Calculated properties

Crystal & Case & Method & Remark & Arrhenius activation energy of the reaction from the adsorbed state at 250 °C [eV] & log10 of the forward rate constant from the adsorbed state (s⁻¹) at 250 °C & lg of the reactive collision probability at the surface at 250 °C \\
\hline
bare Ru(0001) & reaction Ru(C6H6)(chd) → C12H13Ru* + H* (by C-H scission; Ru(C6H6)(chd) = (benzene)(1,3-cyclohexadiene)ruthenium) at a full inhibitor layer of acetylacetone (enol) (bound by Hacac → C5H7O2* + ½ H2; 2.5 per nm²), less one molecule per cell,, 1.57 nm² cell, gas at 10 Pa & transition-state theory on rev-vdW-DF2//r2SCAN+rVV10 & not checked against measurements; a spectator ligand has slipped on or left its metal; with estimated vibrations & 0.80 & 5.2 & -6.4 \\